First-principles data

Q: What does Boltzmann equation in the hybrid HSE06, with Al's mass set to 69.7 give for HgAl$_2$SnP$_4$ [I$\bar{4}$] (temperature: 300, grain: 50, mass of: Al, mass: 69.7)?
A: The mean lattice thermal conductivity at 300 K by the Boltzmann equation in HSE06, with one element's mass changed is 12.31 W/(m K), the lattice thermal conductivity in its best direction at 300 K by the Boltzmann equation in HSE06, with one element's mass changed is 12.84 W/(m K), the lattice thermal conductivity in its worst direction at 300 K by the Boltzmann equation in HSE06, with one element's mass changed is 11.24 W/(m K), the ratio of the best direction's lattice thermal conductivity to the worst's at 300 K by the Boltzmann equation in HSE06, with one element's mass changed is 1.14, the mean lattice thermal conductivity with one isotope of each element at 300 K by the Boltzmann equation in HSE06, with one element's mass changed is 12.77 W/(m K) and the mean width of the phonons, as a share of their frequency, at 300 K by the Boltzmann equation in HSE06, with one element's mass changed is 0.46 %.

Q: What does Boltzmann equation in the hybrid HSE06, with Mg's mass set to 65.4 give for MgAl$_{10}$O$_{16}$ [R3m] (temperature: 300, grain: 20, mass of: Mg, mass: 65.4)?
A: The mean lattice thermal conductivity at 300 K by the Boltzmann equation in HSE06, with one element's mass changed is 20.82 W/(m K), the lattice thermal conductivity in its best direction at 300 K by the Boltzmann equation in HSE06, with one element's mass changed is 20.91 W/(m K), the lattice thermal conductivity in its worst direction at 300 K by the Boltzmann equation in HSE06, with one element's mass changed is 20.65 W/(m K), the ratio of the best direction's lattice thermal conductivity to the worst's at 300 K by the Boltzmann equation in HSE06, with one element's mass changed is 1.01, the mean lattice thermal conductivity with one isotope of each element at 300 K by the Boltzmann equation in HSE06, with one element's mass changed is 21.25 W/(m K) and the mean width of the phonons, as a share of their frequency, at 300 K by the Boltzmann equation in HSE06, with one element's mass changed is 0.83 %.

Task: estimate the Boltzmann equation in the hybrid HSE06, with Bi's mass set to 45 result for BiMgVO$_5$ [P2$_1$/c] (temperature: 300, mass of: Bi, mass: 45.0).
Answer: mean lattice thermal conductivity at 300 K by the Boltzmann equation in HSE06, with one element's mass changed 3.26 W/(m K), lattice thermal conductivity in its best direction at 300 K by the Boltzmann equation in HSE06, with one element's mass changed 3.74 W/(m K), lattice thermal conductivity in its worst direction at 300 K by the Boltzmann equation in HSE06, with one element's mass changed 2.71 W/(m K), ratio of the best direction's lattice thermal conductivity to the worst's at 300 K by the Boltzmann equation in HSE06, with one element's mass changed 1.38, mean lattice thermal conductivity with one isotope of each element at 300 K by the Boltzmann equation in HSE06, with one element's mass changed 3.26 W/(m K) and mean width of the phonons, as a share of their frequency, at 300 K by the Boltzmann equation in HSE06, with one element's mass changed 3.23 %